First-principles data

Compound	Space group	Functional	Calculated direct gap E_g^dir [eV]	Calculated SOC-corrected band gap [eV]
CsIn4I5	C2/m	r2SCAN+rVV10	1.93	1.85